Computed values

formula & space group & case & method & remark & ¹⁷O A$_{iso}$ [MHz] & ¹⁷O dipolar hyperfine coupling T (A∥ = a$_{iso}$ + 2T) [MHz] \\
\hline
HfO2 & Pca21 & Ti on Hf's site, charge +2, spin 1, about C1 symmetry, nucleus: O with 1 Ti at 2.07 Å, 2 Hf at 2.14 to 2.31 Å and 1 O at 2.24 Å, 2.62 Å from the atom with the most spin & r2SCAN on HSE06 geometries & a lower, rearranged state exists; the electron may be partly the host's own; in a test radical the isotropic part was over 25% off the all-electron value & -43.5 & -35.9 \\